First-principles data

crystal & symmetry & system & theory & remark & result \\
\hline
HfNi5 & F-43m & Au substituting for Ni (16-fold site), 1 in 20 & SCAN & doubtful: it includes the strain energy of another functional's geometry & substitution energy -0.89 eV \\
(100)-oriented ordered Zr0.5Ti0.5O2 surface & I-4m2 & 3.9-Å-thick slab & SevenNet-0 (machine-learned potential) & - & surface energy 0.56 J/m2 \\
SnSiS2Se2 & C2 & Cl dopant on a Se site (ClSe), 25% Cl-doped & PBEsol & - & lattice constant a 8.368 Å; lattice constant b 8.888 Å; lattice constant c 5.729 Å; mean distance from the doped site to its 2 nearest neighbours 2.602 Å; change in volume per atom 3.746 % \\
(11-20)-oriented ordered Sc0.5Al0.5N surface & P3m1 & 5.0-Å-thick slab & LDA & - & ionization energy 4.56 eV \\
CoPt2Ni intermetallic & Pmmm & - & MACE-MPA-0 (machine-learned potential) & - & formation energy -0.10 eV/atom \\
(10-10)-oriented indium monobismuthide surface & P6_3/mmc & 14.4-Å-thick slab & PBEsol & - & calculated band gap 0.00 eV \\
Na2Au3 intermetallic & - & thin film exposing the (100) face, thickness of about 7 Å, with substitution of the outermost Au by Ni & PBE & doubtful & density of states within about 0.2 eV of the Fermi level 1.158 states/eV per atom \\
gadolinium nickel silicide (GdNiSi) & P4/nmm & (100) slab, 10.1-Å-thick slab & PET-OMat-S (machine-learned potential) & - & surface energy 1.11 J/m2 \\